First-principles data

## MgIn2Sn (Cmmm)
DFT-PBE results
density: 5.988 g/cm³
mean distance to the nearest neighbour: 3.245 Å
lattice constant a: 6.490 Å
lattice constant b: 9.485 Å
lattice constant c: 3.357 Å
mean distance from In to its 12 nearest neighbours: 3.319 Å

## GaAlNP (11$\bar{2}$0) (P3m1, #156), 3.5 Å thick
DFT-PBEsol results
surface energy: 0.45 J/m²

## cubic tin telluride
DFT-PBE results
lattice constant a: 6.407 Å
density: 6.220 g/cm³
mean distance to the nearest neighbour: 3.204 Å
mean distance from Te to its 6 nearest neighbours: 3.204 Å
lab value: a = 6.313 Å (300 K), density 6.478 g/cm³

## GeSi3 (P3m1), neutral Si-on-Ge antisite (site 3 of 3), 48-atom cell, Si-rich
DFT (LDA) results
remark: doubtful: it includes the strain energy of another functional's geometry
defect formation energy: 0.10 eV